Computed values

At the r2SCAN+D3(BJ) level, Ca4MgZnO6 in C2/m shows an average ε_∞ of 3.692 and an isotropically averaged refractive index n(λ → ∞) of 1.921.

At the PBEsol level, Tl₂ZrCl₄Br₂ in C2/m, No. 12 shows an average ε_∞ of 4.287 and an isotropically averaged refractive index n(λ → ∞) of 2.071.

According to PBEsol, InAlPAs in P3m1, No. 156 ([1-100], [0001] shear strain component = +3%) (remark: doubtful) has an average ε_∞ of 10.37 and an isotropically averaged refractive index n(λ → ∞) of 3.220.

According to PBEsol, Mg₂BeHgZn₂Te₃S₃ in P1, No. 1 (remark: doubtful) has an average ε_∞ of 7.367 and an isotropically averaged refractive index n(λ → ∞) of 2.714.

At the PBEsol level, CsGeSb in P3m1, No. 156 (remark: doubtful) shows an average ε_∞ of 21.55 and an isotropically averaged refractive index n(λ → ∞) of 4.643.

At the PBEsol level, Cs₂K₂BeAs₂ in R-3m, No. 166 (remark: doubtful) shows an average ε_∞ of 5.024, a lattice thermal conductivity (κ_xx + κ_yy + κ_zz)/3 at 300 K of 0.586 W m-1 K-1, a 300 K lattice thermal conductivity (LTC) transverse to the c axis of 0.647 W m-1 K-1, a c-axis component of the lattice thermal conductivity tensor at 300 K of 0.464 W m-1 K-1, an isotopically pure lattice thermal conductivity κ_pure at 300 K, averaged over x, y and z of 0.586 W m-1 K-1 and an isotropically averaged refractive index n(λ → ∞) of 2.241.

At the PBEsol level, Ba₂CaF₆ in Immm, No. 71 shows an average ε_∞ of 2.410 and an isotropically averaged refractive index n(λ → ∞) of 1.553.

According to PBEsol, MgCdSi₂P₄ in I-4, No. 82 has an average ε_∞ of 9.947 and an isotropically averaged refractive index n(λ → ∞) of 3.154.

According to PBEsol, NaKAuP in Ama2, No. 40 (remark: doubtful) has an average ε_∞ of 9.012 and an isotropically averaged refractive index n(λ → ∞) of 3.002.

At the r²SCAN level, BaSr₄N₂Te₂ in C2/m, No. 12 (remark: doubtful) shows an average ε_∞ of 5.742 and an isotropically averaged refractive index n(λ → ∞) of 2.396.

At the PBEsol level, In₃Ga₂AlP₆ in P3m1, No. 156 (remark: doubtful) shows an average ε_∞ of 10.31, a lattice thermal conductivity (κ_xx + κ_yy + κ_zz)/3 at 300 K of 25.29 W m-1 K-1, a 300 K lattice thermal conductivity (LTC) transverse to the c axis of 29.63 W m-1 K-1, a c-axis component of the lattice thermal conductivity tensor at 300 K of 16.62 W m-1 K-1, an isotopically pure lattice thermal conductivity κ_pure at 300 K, averaged over x, y and z of 25.64 W m-1 K-1 and an isotropically averaged refractive index n(λ → ∞) of 3.212.

At the PBEsol+D3(BJ) level, CdHOBr in P6₃mc, No. 186 shows an average ε_∞ of 4.252, an isotropically averaged refractive index n(λ → ∞) of 2.062 and a double refraction (n_e − n_o) of -0.114.

According to PBEsol, NaCuC2 in P4/mmm (-1% biaxial strain in the (110) plane) (remark: doubtful) has an average ε_∞ of 5.011 and an isotropically averaged refractive index n(λ → ∞) of 2.239.

According to r²SCAN, AuGaTe2 in P1 (remark: doubtful: it relaxed to a cell whose proportions differ from the given one's by over 8%) has an average ε_∞ of 9.778 and an isotropically averaged refractive index n(λ → ∞) of 3.127.

At the LDA level, BeAg2I2Br2 in Fmm2 shows an average ε_∞ of 4.304 and an isotropically averaged refractive index n(λ → ∞) of 2.075.

According to PBEsol, Sr₄SbBr₅ in C2/m, No. 12 has an average ε_∞ of 4.075 and an isotropically averaged refractive index n(λ → ∞) of 2.019.